Calculated properties

Q: What does r2SCAN give for a Ga atom (bonded to 5 O; 3.78 Å from the defect) at interstitial H (charge -1; as a hydroxyl; nearest metals Ga at 2.4 Å, Ga at 2.5 Å, Ga at 2.7 Å, Ga at 2.7 Å and Ga at 2.8 Å) in Ga2O3 in the amorphous phase (remark: such values missed their lab check; a learned potential made the glass; metals trap two of the electrons; the sign means little, as η is near 1)?
A: The ⁷¹Ga QCC (C_Q) is -21.8 MHz and the quadrupolar asymmetry parameter ηQ is 0.99.

Q: What does LAK on r2SCAN geometries give for an In atom (with a share of the trapped electrons; neighbours O at 2.11, 2.16, 2.34 and 2.53 Å; nearest metal In at 3.01 Å; 1.76 Å from the defect) at an O vacancy (charge 0; the missing O was bonded to 3 In; nearest metals In at 1.8 Å, In at 1.9 Å, In at 2.4 Å, Zn at 3.0 Å and In at 3.8 Å) in amorphous In-Zn oxide (In:Zn = 5:1) (remark: such values missed their lab check, which had only other elements; a learned potential made the glass; the sign means little, as η is near 1)?
A: The ¹¹⁵In nuclear quadrupole coupling constant (C_Q) is -309 MHz and the quadrupolar asymmetry parameter ηQ is 0.85.